{"compound": "RbInMo₂O₈", "space_group": "P3̄m1, trigonal", "method": "r2SCAN", "distance to the next valence band [eV]": 0.00}
{"compound": "La₇Br₁₂Cl", "space_group": "R3̄, rhombohedral", "method": "r2SCAN+rVV10", "distance to the next valence band [eV]": 0.62}
{"compound": "NaSbSe₂", "space_group": "C2/c, monoclinic", "method": "r2SCAN+rVV10", "distance to the next valence band [eV]": 0.69}
{"compound": "Fr₂SnBrCl₅", "space_group": "I4mm, tetragonal", "method": "r2SCAN+rVV10", "distance to the next valence band [eV]": 0.00}